DFT results

Ba2STe [R3m] / AM05 / ΔE relative to R$\bar{3}$m 50.40 meV atom⁻¹
Y2C [P63/mmc] / LDA (remark: doubtful: it includes the strain energy of another functional's geometry) / ΔE relative to R$\bar{3}$m 33.12 meV atom⁻¹
SiP (silicon monophosphide) [#186] / LDA (remark: doubtful: it includes the strain energy of another functional's geometry) / ΔE relative to R$\bar{3}$m 115.4 meV atom⁻¹